Calculated properties

According to rev-vdW-DF2, CHCHC(O)CHCCHC/Ru(0001) has a minimum adsorbate–surface C–Ru distance of 2.00 angstrom, a minimum adsorbate–surface O–Ru distance of 2.15 angstrom, a minimum adsorbate–surface H–Ru distance of 1.98 angstrom, a maximum C-C bond length within the adsorbate of 1.47 angstrom, a C–O bond distance in the adsorbate of 1.32 angstrom and a C–H bond distance in the adsorbate of 1.16 angstrom.